orthorhombic Cr4Cu2CN (Pmm2), +1.5% axial strain in the [001] direction; r2SCAN meta-GGA (remark: doubtful); electronic DOS in a window of about ±0.2 eV centered on the Fermi energy: 0.697 states/eV per atom; spin polarisation near the Fermi level: -13.96 %; highest spin moment of any atom: 2.494 Bohr magnetons
tetragonal PtNi2In (I-4m2); AM05; electronic DOS in a window of about ±0.2 eV centered on the Fermi energy: 1.324 states/eV per atom; avg. Fermi velocity v_F: 2.223 10⁵ m/s
monoclinic La2CoAg (P2/m); MVS; electronic DOS in a window of about ±0.2 eV centered on the Fermi energy: 0.886 states/eV per atom; avg. Fermi velocity v_F: 3.519 10⁵ m/s
hexagonal Mn6BSi2 (P-62m), ISPIN = 1; DFT-LDA; electronic DOS in a window of about ±0.2 eV centered on the Fermi energy: 1.703 states/eV per atom
NaCl-type gallium telluride; WC; electronic DOS in a window of about ±0.2 eV centered on the Fermi energy: 0.381 states/eV per atom; avg. Fermi velocity v_F: 11.91 10⁵ m/s
tetragonal SnCdSe2 (P4/mmm), lattice parameters set to SnGeSe2 values; DFT-LDA; electronic DOS in a window of about ±0.2 eV centered on the Fermi energy: 0.207 states/eV per atom; avg. Fermi velocity v_F: 7.230 10⁵ m/s
orthorhombic InGaAs2 (Cmmm); TASK; electronic DOS in a window of about ±0.2 eV centered on the Fermi energy: 0.453 states/eV per atom
β-uranium sesquinitride; r²SCAN+SOC; electronic DOS in a window of about ±0.2 eV centered on the Fermi energy: 0.521 states/eV per atom; highest spin moment of any atom: 1.436 Bohr magnetons; highest atom-resolved orbital moment m_L in absolute value: 0.815 Bohr magnetons
La2Rh3Hg (R-3m); HSE06 hybrid DFT; electronic DOS in a window of about ±0.2 eV centered on the Fermi energy: 0.512 states/eV per atom; arithmetic mean of the Voigt and Reuss shear moduli: 35.50 GPa; VRH Young's modulus: 96.44 GPa; elastic stiffness coefficient c11: 158.1 GPa; elastic stiffness coefficient c12: 55.14 GPa; elastic stiffness coefficient c13: 107.0 GPa
tetragonal RhPt5 (P4/mmm), +1.5% equibiaxial strain in (001); r2SCAN meta-GGA; electronic DOS in a window of about ±0.2 eV centered on the Fermi energy: 1.770 states/eV per atom; strain energy: 5.349 meV atom⁻¹; avg. in-plane stress (+ = tension): 3.549 GPa
Zr3CrSe6 (R-3); DFT-LDA; electronic DOS in a window of about ±0.2 eV centered on the Fermi energy: 0.485 states/eV per atom; spin polarisation near the Fermi level: 3.26 %; highest spin moment of any atom: 3.109 Bohr magnetons
cubic CoSn (Pm-3m); r2SCAN meta-GGA; electronic DOS in a window of about ±0.2 eV centered on the Fermi energy: 0.297 states/eV per atom; avg. Fermi velocity v_F: 6.458 10⁵ m/s; spin polarisation near the Fermi level: 40.91 %; highest spin moment of any atom: 1.090 Bohr magnetons